Within PBEsol+DMFT, titanium substituting for tin (Ti(Sn)) in α-SnO (1 out of 16) is found to have a largest lasting moment of a d shell in the paramagnet of 0.516 μB and a largest instantaneous moment of a d shell of 1.281 μB.

Within PBEsol+DMFT, Co₅Ir₂Ru₃ (space group P3m1) is found to have a largest lasting moment of a d shell in the paramagnet of 0.875 μB and a largest instantaneous moment of a d shell of 1.649 μB.

Within PBEsol+DMFT, TiCoInS₃ (space group P2₁/m) is found to have a largest lasting moment of a d shell in the paramagnet of 0.697 μB and a largest instantaneous moment of a d shell of 1.552 μB.

Within PBEsol+DMFT, Ni₆VGe₆ (space group P6/mmm) is found to have a largest lasting moment of a d shell in the paramagnet of 1.591 μB, a largest instantaneous moment of a d shell of 2.408 μB and a mass enhancement of the quasiparticles of 2.119.

A (100) film of SrCo2Ga2 (about 10 Å thick, with Al for the outermost Ga) was studied in PBEsol+DMFT, where its largest lasting moment of a d shell in the paramagnet equals 0.939 μB, its largest instantaneous moment of a d shell equals 1.538 μB and its mass enhancement of the quasiparticles equals 2.164.

The (100) surface of Rh4Ni5 (space group I4/mmm) (3.9 Å film) was studied in PBEsol+DMFT, where its largest lasting moment of a d shell in the paramagnet equals 0.599 μB, its largest instantaneous moment of a d shell equals 1.287 μB and its mass enhancement of the quasiparticles equals 2.035.

Within PBEsol+DMFT, VAgSrTe₃ (001) (space group P2₁/m) (slab thickness = 9.4 Å) is found to have a largest lasting moment of a d shell in the paramagnet of 2.471 μB and a largest instantaneous moment of a d shell of 2.800 μB.

A neutral vacancy on the iron sublattice (V(Fe)) (site 2 of 2) in Ni₂Fe (space group P6̄2m) (supercell size: 27 atoms) was studied in PBEsol+DMFT, where its largest lasting moment of a d shell in the paramagnet equals 2.642 μB and its largest instantaneous moment of a d shell equals 2.832 μB.

MnHf₅Sb₂ (101) (space group I4/mcm) (slab thickness = 4.9 Å) was studied in PBEsol+DMFT, where its largest lasting moment of a d shell in the paramagnet equals 0.259 μB, its largest instantaneous moment of a d shell equals 1.907 μB and its mass enhancement of the quasiparticles equals 1.058.

Within PBEsol+DMFT, γ-Ti₃O₅ is found to have a largest lasting moment of a d shell in the paramagnet of 0.399 μB and a largest instantaneous moment of a d shell of 1.325 μB.

Within PBEsol+DMFT, Cr₃Si₄ (space group I4/mmm) is found to have a largest lasting moment of a d shell in the paramagnet of 0.164 μB and a largest instantaneous moment of a d shell of 1.889 μB.

Within PBEsol+DMFT, a (101) film of CoFe₄Si (around 11 Å in thickness, indices relative to the ordered structure's axes, outermost Fe exchanged for Os) is found to have a largest lasting moment of a d shell in the paramagnet of 2.204 μB and a largest instantaneous moment of a d shell of 2.547 μB.